DFT results

formula  symmetry  method  remark  electron effective mass [electron masses]
CaPb2F6  #71  N12  -  0.79
Be2AuGaSe4  #121  DFT-LDA  -  0.11
lead metatantalate  #12  rVV10  -  1.00
ScAl2B2N5  #44  r²SCAN  -  0.46
Na3As  Pm-3m  HSE  -  0.22
Cs2SnH6  #225  r2SCAN+SOC  -  0.43
Cs4RbAgO2Te  #123  GAM  -  0.42
Rb2PdSSe  #44  DFT-LDA  -  0.67
K2BeGeTe4  I-4  rSCAN  -  2.93
CdMg6S7  #160  HISS  -  0.31
LaTlS2  #166  r²SCAN  doubtful: two programs disagree under PBEsol  1.05
CaHfIrAl  F-43m  HSE  -  0.82